With r2SCAN, we obtain for B<sub>Si</sub> (site 1 of 3) in monoclinic ordered Ge<sub>0.7</sub>Si<sub>0.3</sub> [Cm, No. 8] (1 in 9) an a of 13.02 Å, a b-axis length of 3.909 Å, a c of 9.600 Å, a doped-site bond distance d<sub>avg</sub>, averaged over the 4 nearest neighbours of 2.129 Å and a relative change in volume per atom of -2.792 %.
Calculations on Zn<sub>In</sub> in CuAu-type copper indium sulfide (25% Zn) with r2SCAN yield an a of 3.873 Å, a c of 5.470 Å, a doped-site bond distance d<sub>avg</sub>, averaged over the 4 nearest neighbours of 2.354 Å and a relative change in volume per atom of -3.314 %.
Calculations on tetragonal Ti<sub>2</sub>Co<sub>2</sub>Cu [P4/mbm, No. 127] with r2SCAN yield an a of 6.733 Å, a c of 2.857 Å, a ρ of 7.106 g/cm³, an average nearest-neighbor distance of 2.426 Å and a shortest nearest-neighbor distance of 2.379 Å.
With r2SCAN, we obtain for orthorhombic HfRuNiZn [Pmmm, No. 47] an a of 3.364 Å, a b-axis length of 4.091 Å and a c of 4.149 Å.
Calculations on tetragonal WMo<sub>8</sub> [I4/mmm, No. 139] with r2SCAN yield an a of 9.458 Å, a c of 3.154 Å, a ρ of 11.20 g/cm³, an average nearest-neighbor distance of 2.730 Å and a shortest nearest-neighbor distance of 2.729 Å.
With r2SCAN, we obtain for Zn<sub>Ag</sub> in trigonal ScAgSe<sub>2</sub> [P-3m1, No. 164] (1 in 9) an a of 3.895 Å, a c of 6.582 Å, a doped-site bond distance d<sub>avg</sub>, averaged over the 6 nearest neighbours of 2.793 Å and a relative change in volume per atom of -0.893 %.
Calculations on tetragonal GdCoSi<sub>3</sub> [I4mm, No. 107] with PBEsol yield an a of 4.028 Å, a c of 9.468 Å, a ρ of 6.496 g/cm³, an average nearest-neighbor distance of 2.354 Å and a shortest nearest-neighbor distance of 2.191 Å.
With r2SCAN, we obtain for Ge<sub>In</sub> (site 2 of 2) in rhombohedral InBP<sub>2</sub> [R3m, No. 160] (1 in 8) an a of 3.636 Å, a c of 37.66 Å, a doped-site bond distance d<sub>avg</sub>, averaged over the 4 nearest neighbours of 2.388 Å and a relative change in volume per atom of -1.642 %.
With r2SCAN, we obtain for Bi<sub>Sn</sub> (site 1 of 3) in trigonal ordered Sn<sub>0.1875</sub>Ge<sub>0.6875</sub>Si<sub>0.125</sub> [P3m1, No. 156] (1 in 9) an a of 4.123 Å, a c of 27.01 Å, a doped-site bond distance d<sub>avg</sub>, averaged over the 4 nearest neighbours of 2.716 Å and a relative change in volume per atom of 0.890 %.
Calculations on monoclinic TaW<sub>2</sub>MoSe<sub>8</sub> [Cm, No. 8] with r²SCAN+D3(BJ) yield an a of 26.52 Å, a b-axis length of 3.341 Å and a c of 5.784 Å.
Calculations on Cu2ZnGeS2TeSe [P1] with HSE06 yield an a of 5.567 Å, a b-axis length of 5.554 Å, a c of 6.808 Å, a ρ of 5.143 g/cm³, an average nearest-neighbor distance of 2.345 Å and an average bond length from Te to its 4 closest atoms of 2.589 Å.
Calculations on HfZr5NbN7 [R3m] with r2SCAN yield an a of 3.221 Å and a c of 55.11 Å.
With r2SCAN, we obtain for orthorhombic Sc<sub>4</sub>AsBi<sub>3</sub> [Cmmm, No. 65] an a of 8.363 Å, a b-axis length of 11.77 Å, a c of 4.139 Å, a ρ of 7.190 g/cm³, an average nearest-neighbor distance of 2.883 Å and an average bond length from As to its 6 closest atoms of 2.828 Å.
With r2SCAN, we obtain for orthorhombic lanthanum ferrite (LaFeO<sub>3</sub>) [Imma, No. 74] an a of 5.537 Å, a b-axis length of 7.871 Å and a c of 5.607 Å.
With r2SCAN, we obtain for cubic WCr<sub>2</sub> [Fd-3m, No. 227] an a of 6.764 Å.
Calculations on Co<sub>V</sub> in tetragonal VRh [P4/mmm, No. 123] (1 in 16) with r2SCAN yield an a of 2.714 Å, a c of 3.624 Å, a doped-site bond distance d<sub>avg</sub>, averaged over the 12 nearest neighbours of 2.623 Å and a relative change in volume per atom of -0.362 %.